Simulation summary

r2SCAN+rVV10 gives Mg substituting for Li in CsLiMoO4 (F-43m) (1 in 4) a substitution energy of 0.88 eV. MACE-MPA-0 (machine-learned potential) predicts that Ge on the As site ($\mathrm{Ge_{As}}$) (next to 6 Ca and 3 Hg) in Ca$_{3}$Hg$_{3}$As$_{2}$P (P3, #143) (1 in 6) has a substitution energy of 0.40 eV. r2SCAN+D4 gives Br substituting for Te (site 1 of 3) in a sheet of Sb4S3Te3 (1 in 6) (remark: doubtful: it includes the strain energy of another functional's geometry) a substitution energy of -0.21 eV. r2SCAN meta-GGA gives As on the O site ($\mathrm{As_{O}}$) (site 3 of 5) in ordered Mg$_{0.4}$Zn$_{0.6}$O (R3m, #160) (1 in 20) a substitution energy of 5.51 eV. r2SCAN meta-GGA gives Zr on the Nb site ($\mathrm{Zr_{Nb}}$) in rhombohedral KNbO$_{3}$ (1 in 7) (remark: doubtful) a substitution energy of 0.54 eV. DFT (PBE) gives B on the C site ($\mathrm{B_{C}}$) in TiAlC$_{2}$ (R$\bar{3}$m, #166) (1 in 14) a substitution energy of 0.70 eV. PET-MAD-S 1.6 (machine-learned potential) gives Si on the Ga site ($\mathrm{Si_{Ga}}$) in ordered CuIn$_{0.5}$Ga$_{0.5}$O$_{2}$ (P$\bar{3}$m1, #164) (1 in 4) a substitution energy of -0.11 eV. SevenNet-0 (machine-learned potential) gives B substituting for Ge (site 3 of 4) in Ge2Si (P-1) (1 in 16) a substitution energy of 1.07 eV. SCAN gives Cd substituting for Ga (site 2 of 2) in InGa2Al3N6 (P3m1) (1 in 6) (remark: doubtful: it includes the strain energy of another functional's geometry) a substitution energy of 3.75 eV. PBEsol+D3(BJ)-ATM predicts that In on the Cd site ($\mathrm{In_{Cd}}$) in Li$_{2}$CdGeSe$_{4}$ (I$\bar{4}$2m, #121) (1 in 5) (remark: doubtful) has a substitution energy of 0.52 eV. DFT (PBE) predicts that H substituting for O (next to 6 Mg) in Mg3ZnO4 (R-3m) (1 in 36) has a substitution energy of 6.28 eV. r2SCAN+D3(BJ)-ATM gives I on the S site ($\mathrm{I_{S}}$) (site 4 of 9) in ordered Hf$_{0.6}$Zr$_{0.4}$S$_{1.8}$Se$_{0.2}$ (Cm, #8) (1 in 18) (remark: doubtful: it includes the strain energy of another functional's geometry) a substitution energy of 1.06 eV. DFT (PBEsol) predicts that P on the S site ($\mathrm{P_{S}}$) in BaNa$_{2}$S$_{2}$ (P$\bar{3}$m1, #164) (1 in 12) has a substitution energy of 3.45 eV. DFT (PBE) gives Ge substituting for Bi in ScBiO2Te (I4mm) (1 in 5) a substitution energy of 0.07 eV. AM05 predicts that Si on the B site ($\mathrm{Si_{B}}$) (site 1 of 4) in B$_{12}$AsP (R3m, #160) (1 in 48) (remark: doubtful: it includes the strain energy of another functional's geometry) has a substitution energy of 3.80 eV. DFT (PBE) gives Al on the Sn site ($\mathrm{Al_{Sn}}$) in ordered Sn$_{0.375}$Si$_{0.125}$Ge$_{0.5}$ (P$\bar{4}$3m, #215) (1 in 12) a substitution energy of 0.01 eV.